Calculations on Mg3VRh4 in R-3m with DFT (PBEsol) yield a density of states within about 0.2 eV of the Fermi energy of 0.440 states/eV per atom, a VRH shear modulus G of 75.59 GPa, a Hill Young's modulus E$_{H}$ of 195.1 GPa, a c$_{11}$ of 258.2 GPa, a c$_{12}$ of 106.7 GPa and a c$_{13}$ of 97.78 GPa.

Calculations on the Nb-Au compound Nb$_{3}$Au$_{2}$ in I4/mmm ([100] axis strained by +3%, remaining dimensions unchanged) with hybrid DFT (HSE06) yield a density of states within about 0.2 eV of the Fermi energy of 0.527 states/eV per atom, a strain-induced change in total energy of 12.77 meV/atom and a uniaxial stress (+ tensile, − compressive) of 7.457 GPa.

Calculations on the La-Pt-Pb compound LaPtPb$_{3}$ in I4mm with hybrid DFT (HSE06) yield a density of states within about 0.2 eV of the Fermi energy of 0.289 states/eV per atom.

With DFT (r2SCAN), we obtain for the Ba-Na-Y compound BaNa$_{2}$Y in P4/mmm (using the BaCa$_{2}$Y cell parameters) a density of states within about 0.2 eV of the Fermi energy of 1.609 states/eV per atom, an average v$_{F}$ of 2.468 10⁵ m/s, a ħω_p (directional average) of 3.002 eV, an ab-plane unscreened plasma frequency of 3.043 eV, a Drude ħω_p (c-axis component) of 2.919 eV and a mean ρ$_{0}$ × λ over crystal directions of 18.62 10⁻¹⁶ Ω m².

With LAK, we obtain for the Sc-V-Ru compound Sc$_{3}$VRu$_{4}$ in P4/mmm a density of states within about 0.2 eV of the Fermi energy of 0.425 states/eV per atom.

With DFT (PBEsol), we obtain for the Yb-Hg-Sn compound YbHgSn in P6$_{3}$mc (+1% biaxial strain parallel to (0001)) (remark: doubtful) a density of states within about 0.2 eV of the Fermi energy of 1.334 states/eV per atom.

Calculations on the niobium tantalum silicide NbTa$_{3}$Si$_{2}$ in Fmm2 with DFT (LDA) yield a density of states within about 0.2 eV of the Fermi energy of 0.603 states/eV per atom.

Calculations on the lanthanum nickel oxide La$_{2}$NiO$_{2}$ in I4/mmm with hybrid DFT (HSE06) yield a density of states within about 0.2 eV of the Fermi energy of 0.241 states/eV per atom, a spin polarisation of the electronic states near the Fermi level of 8.10 % and a highest spin magnetic moment among all atomic sites of 1.026 Bohr magnetons.

Calculations on Cu2SnSb in R-3m with DFT (PBEsol) yield a density of states within about 0.2 eV of the Fermi energy of 0.445 states/eV per atom, an average v$_{F}$ of 10.49 10⁵ m/s, a c$_{11}$ of 119.2 GPa, a c$_{12}$ of 61.65 GPa, a c$_{13}$ of 77.82 GPa and a c$_{33}$ of 85.63 GPa.

Calculations on Cu2GeSTe2 in Imm2 with BEEF-vdW yield a density of states within about 0.2 eV of the Fermi energy of 0.308 states/eV per atom.

Calculations on Bi1 C2 Lu4 Sn1 in P-6m2 (using the Lu$_{4}$SnC$_{2}$Sb cell parameters) with DFT (r2SCAN) yield a density of states within about 0.2 eV of the Fermi energy of 0.298 states/eV per atom.

With DFT (LDA), we obtain for the cobalt platinum germanide CoPtGe in F-43m (using the RhPtGe cell parameters) a density of states within about 0.2 eV of the Fermi energy of 0.713 states/eV per atom, an average v$_{F}$ of 4.107 10⁵ m/s and a highest spin magnetic moment among all atomic sites of 0.001 Bohr magnetons.